Calculated properties

Rb3K2AuSb2 (#166)
functional: r2SCAN+rVV10
unsigned quadrupole coupling constant (QCC) of Sb: 171 MHz
highest NQR transition frequency for Sb: 51.2 MHz

CrSnF4 (#109)
functional: r2SCAN+U
E_f: -2.42 eV atom⁻¹

Cu3NiCr8S16 (#160)
functional: DFT-r2SCAN
ħω_p: 1.32 eV
root-mean-square Fermi velocity: 1.77 ×10⁵ m/s
ρλ: 58.4 ×10⁻¹⁶ Ω m²
plasma frequency along the direction where it is lowest: 1.30 eV
largest intraband plasma frequency: 1.36 eV
ρλ along the most favorable axis: 55.0 ×10⁻¹⁶ Ω m²

ZrNiAl2 (#63)
functional: DFT-r2SCAN
unscreened Drude plasma energy: 3.44 eV
minimum Drude plasma frequency over polarization directions: 3.20 eV
lowest plasmon energy: 17.05 eV
plasmonic figure of merit −ε′/ε″ at 633 nm: 0.00
solar absorptance αs (opaque): 46 %
visible transmittance T_vis at a film thickness of 10 nm: 24 %

RbLi2Cd2F7 (I4/mmm)
functional: DFT-r2SCAN
volume: 14.1 Å³/atom

CdMnCr4S8 (#216)
functional: DFT-r2SCAN
absolute difference between majority- and minority-spin VBM energies: 0.35 eV
opposite-spin CBM relative to the overall CBM: 0.01 eV

YAu2(SO4)4 (#12)
functional: DFT-r2SCAN
volume: 13.9 Å³/atom

Y2NiCu3Al4 (#115)
functional: DFT-r2SCAN
remark: metallic, and in good metals electrons carry most of the heat
ratio of bulk modulus to shear modulus: 2.58
longitudinal speed of sound: 5.47 km s⁻¹
transverse sound velocity: 2.77 km s⁻¹
mean acoustic wave velocity: 3.10 km s⁻¹
Debye temperature θD: 360 K
lower limit of lattice thermal conductivity: 0.93 W/(m·K)

BaAcSbTe (#160)
functional: DFT-HSE06
calculated band gap: 1.04 eV

Nd3Mn4Sn4 (#71)
functional: DFT-r2SCAN
net magnetisation without the 4f contribution: 0.00 μB per formula unit

Sc2HfIr5B2 (#127)
functional: DFT-r2SCAN
⟨V_Bader⟩(Sc): 9.7 Å³
⟨V_Bader⟩(Hf): 11.6 Å³
⟨V_Bader⟩(Ir): 19.5 Å³
⟨V_Bader⟩(B): 6.9 Å³

ScNi2Cu (#123)
functional: DFT-r2SCAN
ε2^inter(3 eV): 19
ε2^inter(5 eV): 7.1

Co2NiPt (I-4m2)
functional: DFT-r2SCAN
ε2^inter(3 eV): 15
ε2^inter(5 eV): 6.3

Ba5Au2Sn (#140)
functional: DFT-r2SCAN
bulk modulus: 24 GPa

ZrSi2 (zirconium disilicide) (#70)
functional: DFT-r2SCAN
density of states at the Fermi energy: 0.32 per eV per atom

Cs2TeI (#63)
functional: r2SCAN+rVV10
Fermi-level DOS including spin-orbit effects: 0.08 per eV per atom